- Ir<sub>4</sub>AgRh<sub>2</sub> (Amm2, No. 38): hybrid DFT (HSE06) (remark: doubtful: it includes the strain energy of another functional's geometry) ΔH<sub>mix</sub> relative to Ir<sub>4</sub>Rh<sub>3</sub> (I4/mmm) and Ir<sub>4</sub>Ag<sub>3</sub> (I4/mmm) 137.9 meV atom⁻¹
- Ir<sub>4</sub>Ag<sub>2</sub>Rh (Cmcm, No. 63): hybrid DFT (HSE06) (remark: doubtful: it includes the strain energy of another functional's geometry) ΔH<sub>mix</sub> relative to Ir<sub>4</sub>Rh<sub>3</sub> (I4/mmm) and Ir<sub>4</sub>Ag<sub>3</sub> (I4/mmm) 144.2 meV atom⁻¹